## Ga$_5$ZnNi$_6$ (P6/mmm, hexagonal)
r2SCAN results
bulk modulus K: 143 GPa

## Sr$_9$Sb$_2$Te$_6$ (P$\bar{4}$m2, tetragonal)
r²SCAN+rVV10 results
bulk modulus K: 35 GPa

## WTa$_6$N$_7$ (P$\bar{6}$, hexagonal)
r2SCAN results
bulk modulus K: 367 GPa

## Hf6Ge4Si4SbTe (Pmm2)
r2SCAN results
bulk modulus K: 121 GPa